crystal & symmetry & system & functional & remark & result \\
\hline
amorphous In-Zn-O with In:Zn = 1:3 & - & 11 O atoms (those within 4 Å of the defect) at an O vacancy (charge 0; the missing O was bonded to 1 In and 3 Zn; nearest metals Zn at 1.7 Å, In at 1.9 Å, Zn at 1.9 Å, Zn at 2.2 Å and Zn at 3.0 Å) & r²SCAN & not checked against measurements; a learned potential made the glass; it may ionize in a larger cell & mean O 1s ΔBE (initial state, same atoms, defective minus defect-free) -0.06 eV \\
gas-phase dissociative ionization e⁻ + Zn(OMe) → Zn + OCH3⁺ (rearranged) + 2 e⁻ & - & - & ωB97M-V//ωB97X-D3(BJ) & not checked against measurements & 0 K thermochemical threshold energy 8.24 eV \\
vacant Ga site with added H near the interface between amorphous Al$_2$O$_3$ and the amorphous InGaZnO$_4$ beneath it & - & 2.2 Å into the amorphous InGaZnO4 from interface 1 & HSE06 & one site in one model; the passivant doesn't stay bonded at the defect; its depth differs with its charge & total spin moment in charge state -2 0.00 μB; shortest interatomic distance from the H atom to a bonded neighbour, O, charge state -2 0.961 angstrom; net atomic charge on the H atom from IAO population analysis, charge state -2 0.37 e \\
monoclinic ZrO$_2$($\bar{1}$11), hydroxylated (4.5 bridging OH per nm²) & - & reaction O-H* + Ru(tmm)(CO)3 → O-Ru(CO)3(tmm·H)* (Ru(tmm)(CO)3 = tricarbonyl(trimethylenemethane)ruthenium) at a full inhibitor layer of aniline (bound by aniline + OH* → C6H6N* + H2O; 2.3 per nm²), 1.33 nm² cell, gas at 10 Pa & transition-state theory on optB88-vdW//r2SCAN+rVV10 & not checked against measurements; from a constrained structure, not a true saddle; the true top may be higher; with estimated vibrations & base-10 logarithm of the unimolecular rate constant from the adsorbed state in s⁻¹ at 250 °C -3.7 \\
a regular Al-O bond near the interface of Al2O3 on GaN(0001) & - & 1.6 Å into the amorphous Al2O3 from interface 1, the Ga face, (0001), of GaN against Al2O3, total charge 0, reaction: Al-O + H2O → Al-OH + H-O & HISS & one path at one site in one model; the bonds that change differ from those named; more than one step, with one saddle converged; not checked against measurements & forward activation energy 1.04 eV; activation energy for the reverse reaction, E$_a$,r 0.54 eV \\
clean Cu(111) surface & - & reaction [C4H10O3P]* + MoCl5 → Cl* + [C4H10O3P]MoCl4* at a full inhibitor layer of butylphosphonic acid (bound by BuPO3H2 → PC4H10O3* + ½ H2; 5.4 per nm²), less one molecule per cell,, 1.48 nm² cell, gas at 10 Pa & transition-state theory on rev-vdW-DF2//r2SCAN+rVV10 & not checked against measurements; each molecule is taken to wait as the bound ion; from a constrained structure, not a true saddle; the adsorbed precursor is ionized, so this holds only at about one per cell; the reference layer relaxed to a lower form; the top may be a constrained point on the way into the layer; with estimated vibrations & base-10 logarithm of the unimolecular rate constant from the adsorbed state in s⁻¹ at 400 °C 2.6 \\
GeCl$_4$ + SiH$_2$ → GeCl$_3$SiH$_2$Cl (insertion, gas phase) & - & - & CCSD(T)//ωB97X-D3(BJ) & - & heat of reaction ΔH at 298 K -270.1 kJ mol⁻¹ \\
Rh & Fm$\bar{3}$m & r2SCAN structure & r2SCAN + Boltzmann transport with a constant mean free path & this method missed its lab check; the bands' parts of the mean Hall coefficient nearly cancel, so unequal scattering could change even its sign & ordinary R$_H$ at 295 K (low-field limit, negative if electron-like) 0.007 ×10⁻¹⁰ m³/C \\
PtSi & Pnma & free-standing 1.08 nm thick (010) film, 6 atomic layers, 300 K, current along [100], by projection on atomic spheres & r²SCAN & - & ballistic conductance projected onto layer 1 from the top (Pt + Si), normalized to the total 19.9 %; ballistic conductance projected onto layer 2 from the top (Pt + Si), normalized to the total 16.1 %; ballistic conductance projected onto layer 3 from the top (Pt + Si), normalized to the total 14.0 % \\
initially bare Si(100), with buckled dimers (p(2×2)), then modified (added Cl: 6.8 per nm²) & - & recoil ejection of SiCl from the surface, kick along the outward normal to the group SiCl as a whole, which has 3 Si-Si bonds to the surface and whose Si lies 1.94 Å below the highest atom, 1.18 nm² cell at 0 K, one trajectory after a recoil of 9.526 eV & r2SCAN molecular dynamics & - & z(9.72 fs) − z(0) for SiCl 0.51 angstrom; z(20.2 fs) − z(0) for SiCl 1.01 angstrom; z(33.85 fs) − z(0) for SiCl 1.55 angstrom; z(50.62 fs) − z(0) for SiCl 2.07 angstrom; z(69.29 fs) − z(0) for SiCl 2.55 angstrom; z(91.63 fs) − z(0) for SiCl 3.03 angstrom \\
a-InGaZnO$_4$ at a low density of 5.53 g/cm³ & - & O atom (bonded to 1 In, 1 Ga and 2 Zn; 3.11 Å from the defect) at interstitial H (charge -1; as H on metal; nearest metals Zn at 1.6 Å, Zn at 1.7 Å, In at 2.3 Å, Ga at 3.3 Å and Zn at 3.5 Å) & LAK on r2SCAN geometries & such values missed their lab check; a learned potential made the glass; usually not the lowest form at this charge & ¹⁷O quadrupole coupling C_Q (eQV_zz/h) 2.37 MHz \\
decomposition of adsorbed Ru(acac)2 to adsorbed Ru(acac) and adsorbed acetylacetonate on Ru(10$\bar{1}$5) & - & acac: acetylacetonate & RPBE//rev-vdW-DF2 & the barrier may be too low, as DFT didn't follow the whole path & activation barrier relative to the adsorbed reactant 0.22 eV \\